Computed values

crystal & system & method & remark & result \\
\hline
subsurface interstitial H under the Al(111) surface & 2.0 H atoms/nm², most stable site up to 2.15 Å deep & rev-vdW-DF2 & - & vibrational frequency of H in the fixed host (lowest of three modes) 702 cm⁻¹; vibrational frequency of H in the fixed host (middle of three modes) 704 cm⁻¹; vibrational frequency of H in the fixed host (highest of three modes) 824 cm⁻¹ \\
TS for inward diffusion of H at Rh(111) & the most weakly bound atom of an adsorbed layer of 14.2 H atoms/nm² (8 per cell), with the others left on the surface, between its most stable site on the surface and that up to 2.15 Å deep & rev-vdW-DF2 & - & vibrational frequency of H in the fixed host (lower of two modes across the path) 1651 cm⁻¹; vibrational frequency of H in the fixed host (higher of two modes across the path) 1653 cm⁻¹ \\
added hydrogen atom in amorphous Ru50Ta50 & in one cell, at the most stable site, with nearby atoms Ta 1.96, Ta 1.96, Ta 1.98, Ta 1.98 Å away & r²SCAN & a learned potential made the glass & vibrational frequency of H in the fixed host (lowest of three modes) 1089 cm⁻¹; vibrational frequency of H in the fixed host (middle of three modes) 1270 cm⁻¹; vibrational frequency of H in the fixed host (highest of three modes) 1327 cm⁻¹ \\
the transition state for diffusion of H into the Ru(0001) surface & the most weakly bound atom of an adsorbed layer of 15.7 H atoms/nm² (9 per cell), with the others left on the surface, between its most stable site up to 2.15 Å deep and that 2.15 to 4.3 Å deep & rev-vdW-DF2 & - & vibrational frequency of H in the fixed host (lower of two modes across the path) 1754 cm⁻¹; vibrational frequency of H in the fixed host (higher of two modes across the path) 1758 cm⁻¹ \\
H at a subsurface interstitial site of Si-terminated CoSi2(111) & the most weakly bound atom of an adsorbed layer of 10.1 H atoms/nm² (5 per cell), with the others left on the surface, most stable site 2.58 to 5.16 Å deep & rev-vdW-DF2 & - & vibrational frequency of H in the fixed host (lowest of three modes) 575 cm⁻¹; vibrational frequency of H in the fixed host (middle of three modes) 631 cm⁻¹; vibrational frequency of H in the fixed host (highest of three modes) 2008 cm⁻¹ \\
interstitial H in the subsurface of Si-terminated tetragonal WSi2(112) & 1.2 H atoms/nm², most stable site 2.15 to 4.3 Å deep & rev-vdW-DF2 & - & vibrational frequency of H in the fixed host (lowest of three modes) 920 cm⁻¹; vibrational frequency of H in the fixed host (middle of three modes) 1020 cm⁻¹; vibrational frequency of H in the fixed host (highest of three modes) 1338 cm⁻¹ \\
added hydrogen atom in amorphous Ni50Zr50 & in one cell, at the most stable site, with nearby atoms Zr 2.05, Zr 2.08, Zr 2.10, Zr 2.19 Å away & r²SCAN & a learned potential made the glass & vibrational frequency of H in the fixed host (lowest of three modes) 936 cm⁻¹; vibrational frequency of H in the fixed host (middle of three modes) 1139 cm⁻¹; vibrational frequency of H in the fixed host (highest of three modes) 1214 cm⁻¹ \\
TS for inward diffusion of H at Nb(110) & 1.6 H atoms/nm², between its most stable site up to 2.15 Å deep and that 2.15 to 4.3 Å deep & rev-vdW-DF2 & - & vibrational frequency of H in the fixed host (lower of two modes across the path) 1241 cm⁻¹; vibrational frequency of H in the fixed host (higher of two modes across the path) 1941 cm⁻¹ \\
atomic H adsorbate on the Pt(111) slab & 2.1 H atoms/nm², most stable site & rev-vdW-DF2 & - & vibrational frequency of H in the fixed host (lowest of three modes) 364 cm⁻¹; vibrational frequency of H in the fixed host (middle of three modes) 375 cm⁻¹; vibrational frequency of H in the fixed host (highest of three modes) 2211 cm⁻¹ \\
added hydrogen atom in amorphous WSi2 & in one cell, at the most stable site, with nearby atoms W 1.74, Si 2.11, Si 2.39 Å away & r²SCAN & a learned potential made the glass & vibrational frequency of H in the fixed host (lowest of three modes) 566 cm⁻¹; vibrational frequency of H in the fixed host (middle of three modes) 655 cm⁻¹; vibrational frequency of H in the fixed host (highest of three modes) 1804 cm⁻¹ \\
TS for inward diffusion of H at Pd(100) & 1.6 H atoms/nm², between its most stable site on the surface and that up to 2.15 Å deep & rev-vdW-DF2 & - & vibrational frequency of H in the fixed host (lower of two modes across the path) 1094 cm⁻¹; vibrational frequency of H in the fixed host (higher of two modes across the path) 1319 cm⁻¹ \\
TS for inward diffusion of H at Mo(110) & the most weakly bound atom of an adsorbed layer of 14.3 H atoms/nm² (8 per cell), with the others left on the surface, between its most stable site up to 2.15 Å deep and that 2.15 to 4.3 Å deep & rev-vdW-DF2 & - & vibrational frequency of H in the fixed host (lower of two modes across the path) 1363 cm⁻¹; vibrational frequency of H in the fixed host (higher of two modes across the path) 2020 cm⁻¹ \\
atomic H on the ferromagnetic Co(0001) surface & 2.1 H atoms/nm², most stable site & rev-vdW-DF2 & - & vibrational frequency of H in the fixed host (lowest of three modes) 861 cm⁻¹; vibrational frequency of H in the fixed host (middle of three modes) 868 cm⁻¹; vibrational frequency of H in the fixed host (highest of three modes) 1133 cm⁻¹ \\
transition state for diffusion of H into the stepped Ir(211) surface & 1.4 H atoms/nm², between its most stable site up to 2.15 Å deep and that 2.15 to 4.3 Å deep & rev-vdW-DF2 & - & vibrational frequency of H in the fixed host (lower of two modes across the path) 1532 cm⁻¹; vibrational frequency of H in the fixed host (higher of two modes across the path) 1602 cm⁻¹ \\
H adsorbed on Al-terminated RuAl(100) & the most weakly bound atom of an adsorbed layer of 9.8 H atoms/nm² (7 per cell), with the others left on the surface, most stable site & rev-vdW-DF2 & - & vibrational frequency of H in the fixed host (lowest of three modes) 406 cm⁻¹; vibrational frequency of H in the fixed host (middle of three modes) 636 cm⁻¹; vibrational frequency of H in the fixed host (highest of three modes) 1717 cm⁻¹ \\
the transition state for diffusion of H into the Al/Ir-terminated IrAl(110) surface & 2.0 H atoms/nm², between its most stable site up to 2.15 Å deep and that 2.15 to 4.3 Å deep & rev-vdW-DF2 & - & vibrational frequency of H in the fixed host (lower of two modes across the path) 1453 cm⁻¹; vibrational frequency of H in the fixed host (higher of two modes across the path) 1712 cm⁻¹ \\
added hydrogen atom in amorphous Cu50Zr50 & in one cell, at the most stable site, with nearby atoms Zr 2.04, Zr 2.08, Zr 2.11, Zr 2.11 Å away & r²SCAN & a learned potential made the glass & vibrational frequency of H in the fixed host (lowest of three modes) 1037 cm⁻¹; vibrational frequency of H in the fixed host (middle of three modes) 1106 cm⁻¹; vibrational frequency of H in the fixed host (highest of three modes) 1243 cm⁻¹ \\
H adsorbed on Si-terminated IrSi(011) & axes b < a < c, 1.3 H atoms/nm², most stable site & rev-vdW-DF2 & - & vibrational frequency of H in the fixed host (lowest of three modes) 469 cm⁻¹; vibrational frequency of H in the fixed host (middle of three modes) 477 cm⁻¹; vibrational frequency of H in the fixed host (highest of three modes) 2096 cm⁻¹ \\
subsurface interstitial H under the Cu(111) surface & the most weakly bound atom of an adsorbed layer of 9.9 H atoms/nm² (5 per cell), with the others left on the surface, most stable site 2.15 to 4.3 Å deep & rev-vdW-DF2 & - & vibrational frequency of H in the fixed host (lowest of three modes) 653 cm⁻¹; vibrational frequency of H in the fixed host (middle of three modes) 665 cm⁻¹; vibrational frequency of H in the fixed host (highest of three modes) 715 cm⁻¹ \\
subsurface interstitial H under the Si-terminated PtSi(011) surface & axes b < a < c, 1.3 H atoms/nm², most stable site 2.37 to 4.73 Å deep & rev-vdW-DF2 & - & vibrational frequency of H in the fixed host (lowest of three modes) 295 cm⁻¹; vibrational frequency of H in the fixed host (middle of three modes) 479 cm⁻¹; vibrational frequency of H in the fixed host (highest of three modes) 1524 cm⁻¹ \\
H/CoSi(100) (Co–Si-terminated surface) & 1.3 H atoms/nm², most stable site & rev-vdW-DF2 & - & vibrational frequency of H in the fixed host (lowest of three modes) 500 cm⁻¹; vibrational frequency of H in the fixed host (middle of three modes) 907 cm⁻¹; vibrational frequency of H in the fixed host (highest of three modes) 1386 cm⁻¹ \\
H in-diffusion saddle point for the mixed Al–Rh termination of RhAl(110) & 1.3 H atoms/nm², between its most stable site up to 2.15 Å deep and that 2.15 to 4.3 Å deep & rev-vdW-DF2 & - & vibrational frequency of H in the fixed host (lower of two modes across the path) 1445 cm⁻¹; vibrational frequency of H in the fixed host (higher of two modes across the path) 1488 cm⁻¹ \\
added hydrogen atom in amorphous Ir45Ta55 & in one cell, at the most stable site, with nearby atoms Ta 1.90, Ta 1.96, Ta 2.09, Ta 2.11 Å away & r²SCAN & a learned potential made the glass & vibrational frequency of H in the fixed host (lowest of three modes) 894 cm⁻¹; vibrational frequency of H in the fixed host (middle of three modes) 1109 cm⁻¹; vibrational frequency of H in the fixed host (highest of three modes) 1389 cm⁻¹ \\